Computed values

According to transition-state theory on HSE06-D3(BJ)//r2SCAN+rVV10 with a CCSD(T) cluster correction, the reaction O-Ge(OEt)3* + NH3 → O-Ge(NH2)(OEt)2* + EtOH (co-reactant's ligand exchange; following O-H* + Ge(OEt)4 → O-Ge(OEt)3* + EtOH; the grafted Ge is bonded to one O of the surface) on (101) face of α-cristobalite (SiO2) bearing 4.9 single silanols (≡Si–OH) per square nanometre (1.63 nm² cell) (remark: r2SCAN+rVV10 missed its lab check on barriers; a higher saddle may lie on the way; the products lie above the transition state) has a log10 k for the surface reaction of the adsorbed reactant (k in s⁻¹, 300 °C) of 2.5 and a log10 k for the surface reaction of the adsorbed reactant (k in s⁻¹, 400 °C) of 3.8. According to r2SCAN, interstitial H in 2H-MoS2 (P63/mmc) (net spin 1 μB at charge 0 and 0 μB at charge -1) (remark: from an extrapolated curve; such barriers missed their lab check, and real ones can be far lower) has a classical e⁻ capture barrier (CCD curve crossing, q_initial = 0) of 0.01 eV. According to r2SCAN+rVV10, the reaction B-O + H2 → B-H + H-O of one molecule with one B-O bond in BSG dielectric containing four boron atoms per 15 silicon atoms (represented by Si30B8O72) (at one 1.36 Å bond picked as typical, with the attacked B bonded to 3 O, and the leaving O to 1 B and 1 Si at an angle of 125° to the bond, in the product) (remark: the glass is a bond-switching model; the attacked bond doesn't fully break) has a Bader charge on the attacked B atom of 2.27 e, a partial charge (Bader) on the leaving O of -1.49 e, a partial charge (Bader) on the attacking H of the molecule of -0.64 e and a Bader charge of the transferred hydrogen of 0.68 e. According to harmonic transition-state theory on r2SCAN+rVV10//rev-vdW-DF2, the reaction Cu(hfac)2* → Cu(hfac)* + hfac* on Al/Cu-terminated θ-CuAl2(101) (hfac: hexafluoroacetylacetonate) (remark: the same calculation in rev-vdW-DF2 missed its lab check on barriers; a bond is so stretched that an adsorbate may be little more than its pieces; the program warned about an electronic state; it probably has a faster way to split; no saddle was found on the path; further bonds break past the saddle) has a decadic logarithm of the forward rate coefficient in s⁻¹ at 200 °C of 13.0, a decadic logarithm of the forward rate coefficient in s⁻¹ at 300 °C of 13.1 and a decadic logarithm of the forward rate coefficient in s⁻¹ at 400 °C of 13.1. At the LAK on r2SCAN geometries level, an O atom (bonded to 2 Ga and 1 Zn; 3.38 Å from the defect) at interstitial H (charge -1; as H on metal; nearest metals Zn at 1.6 Å, Zn at 1.8 Å, Ga at 3.1 Å, Ga at 3.1 Å and Zn at 3.3 Å) in amorphous Ga-Zn oxide (Ga:Zn = 1:1) (remark: such values missed their lab check; a learned potential made the glass; usually not the lowest form at this charge) shows a ¹⁷O C_Q of 5.35 MHz. At the r2SCAN+rVV10 level, a C atom (bonded to H and 2 C, and to Ru of the surface; C-C 1.45 to 1.53 Å, C-surface Ru 2.18 Å; one of 2 alike) of intact adsorbed CpH on Ru(0001) with a quarter monolayer of atomic oxygen adsorbed at hcp hollows in a (2×2) arrangement (coverage 0.99 per nm²) (remark: a bond of the surface opens) shows a d_C-H of 1.09 angstrom and a vertical distance above the highest heavy atom of the adsorbate-free surface of 1.0 angstrom. According to r2SCAN-D4//ωB97X-D3(BJ), the gas-phase reaction e + SbH2(NiPr2) → SbH(NiPr2) + H⁺ + 2e (remark: not checked against measurements) has a reaction threshold energy from thermochemistry at 0 K of 16.08 eV. At the DD-r2SCAN + one-dimensional multiphonon theory with HSE06 coupling level, the Si_P defect in cubic gallium phosphide (net spin 1 μB at charge 0 and 0 μB at charge -1) (remark: from an extrapolated curve; near or past the s-wave limit, so it only shows fast capture; such values missed their lab check badly, and real capture can be far faster) shows a direct multiphonon hole capture cross-section at room temperature, charge state -1 of 5.2e-14 cm².